Simulation summary

rev-vdW-DF2 run on CCOH adsorbed on Ru(10-15) finished: net Bader charge on the adsorbate = -0.73 e, work function change on adsorption (one adsorbate per 1.35 nm²) = -0.03 eV, highest harmonic wavenumber of the adsorbate = 3507 cm-1
rev-vdW-DF2 run on MoO(acac)(ads) on Mo(110), acac: acetylacetonate finished: net Bader charge on the adsorbate = -2.06 e, work function change on adsorption (one adsorbate per 1.12 nm²) = -0.53 eV, highest harmonic wavenumber of the adsorbate = 3018 cm-1